Simulation summary

Within r²SCAN, a neutral As-on-In antisite (next to 3 As and 1 Sb) in In2Ga2SbAs3 (space group R3m) (32-atom cell) is found to have an average nearest-neighbor outward relaxation at the defect site of -0.010 Å and a maximum change in position of a host atom of 0.034 Å.

A sheet of HfSnS4 (space group C2/m) (2 layers) was studied in PBE+D3(BJ), where its E_vac − E_VBM equals 6.51 eV.

Within r²SCAN, V_Si^{0} (site 3 of 4) in ordered Sn0.2Si0.8C (space group Cm) (30-atom cell) (remark: doubtful) is found to have a M_tot per cell of 2 μ_B.

In2GaAs3 (space group P3m1) was studied in HSE, where its calculated energy band gap equals 0.41 eV.

As_In^{0} (site 1 of 2) in In3GaP2As2 (space group Amm2) (32-atom cell) was studied in r²SCAN, where its M_tot per cell equals 0.001 μ_B and its highest spin moment of any atom equals 0.000 μ_B.

The (10-10) surface of wurtzite HgTe (space group P63mc) (12.0 Å film) was studied in GGA-PBE (remark: doubtful: it includes the strain energy of another functional's geometry), where its surface energy σ equals 0.07 J/m².

Within GGA-PBE, GaAl4P4As (space group Cm) is found to have a cell volume per atom of 21.4 A^3/atom.

Within r²SCAN, the (001) face of scheelite-type AgReO4 (11.6 Å film) is found to have a surface energy σ of 0.28 J/m².